According to RPBE//rev-vdW-DF2, a layer of surface-bound CO on (131)-oriented C54-TiSi2 with silicon–titanium termination (unit cell with a < b < c) (1.11 nm² cell) (remark: not checked against measurements) has an adsorption energy per adsorbate averaged over the adlayer, 0.9 per square nanometre, negative if bound of -1.23 eV, an adsorption energy per adsorbate averaged over the adlayer, 3.6 per square nanometre, negative if bound of -0.94 eV, an adsorption energy per adsorbate averaged over the adlayer, 5.4 per square nanometre, negative if bound of -0.91 eV, an adsorption energy per adsorbate averaged over the adlayer, 7.2 per square nanometre, negative if bound of -0.85 eV, an adsorption energy per adsorbate averaged over the adlayer, 9.0 per square nanometre, negative if bound of -0.72 eV and an adsorption energy per adsorbate averaged over the adlayer, 10.9 per square nanometre, negative if bound of -0.57 eV.
At the r2SCAN+rVV10//rev-vdW-DF2 level, adsorbed CH3 on the Co/Si-terminated (110) surface of CoSi2 (1.21 nm² cell) (remark: not checked against measurements) shows an adsorption energy per adsorbate averaged over the adlayer, 0.8 per square nanometre, negative if bound of -2.22 eV, an adsorption energy per adsorbate averaged over the adlayer, 3.3 per square nanometre, negative if bound of -2.33 eV, an adsorption energy per adsorbate averaged over the adlayer, 4.9 per square nanometre, negative if bound of -2.33 eV, an adsorption energy per adsorbate averaged over the adlayer, 6.6 per square nanometre, negative if bound of -2.21 eV, an adsorption energy per adsorbate averaged over the adlayer, 8.2 per square nanometre, negative if bound of -2.12 eV and an adsorption energy per adsorbate averaged over the adlayer, 9.9 per square nanometre, negative if bound of -1.95 eV.
At the rev-vdW-DF2 level, an adlayer of chd on Ru(0001) (1.59 nm² cell, chd: 1,3-cyclohexadiene) (remark: not checked against measurements; at best metastable in rev-vdW-DF2; a forced packing, past saturation) shows an adsorption energy per adsorbate averaged over the adlayer, 5.0 per square nanometre, negative if bound of -0.45 eV.
At the r2SCAN+rVV10//rev-vdW-DF2 level, AlCl on Mo(111) (1.2 nm² cell) (remark: not checked against measurements; at best metastable in rev-vdW-DF2) shows an adsorption energy per adsorbate averaged over the adlayer, 0.8 per square nanometre, negative if bound of -4.14 eV.
At the RPBE//rev-vdW-DF2 level, C2H4 on Ir(211) (1.09 nm² cell) shows an adsorption energy per adsorbate averaged over the adlayer, 0.9 per square nanometre, negative if bound of -1.32 eV, an adsorption energy per adsorbate averaged over the adlayer, 1.8 per square nanometre, negative if bound of -1.31 eV, an adsorption energy per adsorbate averaged over the adlayer, 2.7 per square nanometre, negative if bound of -1.30 eV, an adsorption energy per adsorbate averaged over the adlayer, 3.7 per square nanometre, negative if bound of -1.10 eV, an adsorption energy per adsorbate averaged over the adlayer, 5.5 per square nanometre, negative if bound of -0.65 eV and an adsorption energy per adsorbate averaged over the adlayer, 6.4 per square nanometre, negative if bound of -0.33 eV.